gaseous SeS2, name: selenium disulfide
functional: ωB97X-D3(BJ)
distance from central Se to ligand S: 2.048 angstrom
θ(S–Se–S): 112 °